Formula & Symmetry & Case & Method & Remark & Surface energy [J/m²] \\
\hline
lithium hexafluorozirconate & No. 162 & (11$\bar{2}$0) facet, 7.5 Å thick film & vdW-DF2 & doubtful: it includes the strain energy of another functional's geometry & 1.06 \\
La$_{2}$InGe (lanthanum indium germanide) & No. 38 & (010) facet, 13.9 Å thick film & r²SCAN+SOC & doubtful: it includes the strain energy of another functional's geometry & 1.09 \\
Ta$_{3}$Nb$_{2}$C$_{5}$ (tantalum niobium carbide) & No. 71 & (001) facet, 15.7 Å thick film & r2SCAN & - & 3.57 \\
Sr3Cu2In4 & C2/m & (110) surface, 8.6 Å film & PBEsol & doubtful: the cells may differ in a second way, such as a distortion that only some of them made, so their differences needn't come from the stated change & 0.69 \\
Ta-Cr-Ru compound Ta$_{6}$CrRu & No. 139 & (100) facet, 8.9 Å thick film & r²SCAN+rVV10 & - & 3.17 \\
CaNbBi$_{2}$O$_{8}$ (calcium niobium bismuth oxide) & No. 65 & (010) facet, 10.7 Å thick film & PBEsol & - & 0.55 \\
Ta-W compound Ta$_{2}$W & No. 139 & (001) facet, 9.8 Å thick film & PBEsol & - & 3.02 \\
P1 Ru2 Si1 Sr1 & No. 107 & (100) facet, 4.1 Å thick film & BEEF-vdW & doubtful: it includes the strain energy of another functional's geometry & 1.67 \\
Ru-Ir compound RuIr$_{4}$ & No. 166 & (10$\bar{1}$1) facet, 7.0 Å thick film & r2SCAN & - & 3.06 \\
U-Sn compound USn$_{3}$ & No. 221 & (111) facet, 5.2 Å thick film & MACE-MPA-0 (machine-learned potential) & not the ground state & 0.74 \\
Ir-Ni compound Ir$_{4}$Ni & No. 87 & (100) facet, 14.9 Å thick film & PBEsol & - & 3.56 \\
Mg3Y3Rh2Zn & P-62m & (10-10) surface, 6.4 Å film & r²SCAN+D3(BJ) & - & 1.46 \\
ZrRhAs (zirconium rhodium arsenide) & No. 62 & (010) facet, 7.8 Å thick film & r2SCAN & - & 2.03 \\
Co$_{5}$Se$_{8}$ (cobalt selenide) & No. 216 & (001) facet, 14.5 Å thick film & r²SCAN-L & doubtful: it includes the strain energy of another functional's geometry & 0.41 \\
germanium dioxide & No. 12 & (001) facet, 10.6 Å thick film & rigid-ion Morse (force field) & - & 1.44 \\
LaAgO (lanthanum silver oxide) & No. 129 & (100) facet, 6.0 Å thick film & HSE06 & doubtful: it includes the strain energy of another functional's geometry & 0.76 \\